## rutile SnO2 (001) surface [P42/mnm], 6.4 Å film
PW91 results
remark: doubtful: it includes the strain energy of another functional's geometry
E_surf: 1.65 J/m2

## InBGa4Al6Sb12 [Cm]
DFT-PBEsol results
formation energy per atom: -0.03 eV per atom

## KIF4 [Fmmm], Te_I defect, 1 in 4
DFT-PBEsol results
energy of substitution: -1.17 eV

## HfB2 [P-3m1]
DFT (LDA) results
electronic density of states near the Fermi level (within about 0.4 eV): 0.084 states/eV per atom